Task: estimate the PBEsol result for PbTiO$_{3}$ (lead(II) titanate) (No. 221) (on the lattice of PbZrO3).
Answer: calculated bandgap 1.59 eV

Q: What does PBEsol give for CrBiMoSb$_{3}$ (No. 6) (+1.2% uniaxial strain along [100])?
A: The calculated bandgap is 0.00 eV.

Q: What does GFN1-xTB (tight binding) give for SnSi$_{7}$C$_{8}$ (No. 160) (-1% uniaxial strain along [0001])?
A: The calculated bandgap is 1.72 eV.

Q: What does PW91 give for InAl$_{2}$P$_{3}$ (No. 25) (-3.6% biaxial strain in the (010) plane, other dimensions held)?
A: The calculated bandgap is 1.22 eV.

Q: What does HSE06@PBE give for PbZnSSe (P63mc) (on the lattice of PbCdSSe)?
A: The calculated bandgap is 1.50 eV.

Q: What does PBE give for Hf$_{2}$ZrTiN$_{4}$ (No. 8) (-0.8% biaxial strain in the (001) plane)?
A: The calculated bandgap is 0.00 eV.

Q: What does r2SCAN give for Al2SeS (Pmn21) (-1.6% uniaxial strain along [100])?
A: The calculated bandgap is 2.04 eV.

Q: What does GW (G0W0 from PBE) give for SiSn (No. 156)?
A: The calculated bandgap is 0.58 eV.

Task: estimate the PBEsol result for CuAl2-type CuIn$_{2}$ (No. 140).
Answer: calculated bandgap 0.00 eV

Q: What does PBE0 give for K$_{3}$ClI$_{2}$ (No. 164) (+2.4% biaxial strain in the (11-20) plane, other dimensions held)?
A: The calculated bandgap is 5.34 eV.

Task: estimate the GW (G0W0 from PBEsol) result for KO$_{3}$Br (No. 160) (+2.4% uniaxial strain along [1-100]).
Answer: calculated bandgap 6.64 eV

Task: estimate the PBE result for Ag$_{2}$Na$_{2}$Cl$_{3}$Br (No. 25) (+2.4% biaxial strain in the (001) plane).
Answer: calculated bandgap 2.18 eV

Task: estimate the PBE result for SrCu$_{2}$Ge$_{2}$ (No. 139) (on the lattice of LaCu2Ge2).
Answer: calculated bandgap 0.00 eV

Q: What does PBEsol0 give for YScGaN3 (I4mm) (on the lattice of YScInN3)?
A: The calculated bandgap is 1.85 eV.

Q: What does HSE06@PBE give for NbW2ReS8 (Pmm2)?
A: The calculated bandgap is 1.11 eV.

Q: What does LAK give for B2 RuZr (No. 221) (on the lattice of CuZr)?
A: The calculated bandgap is 0.00 eV.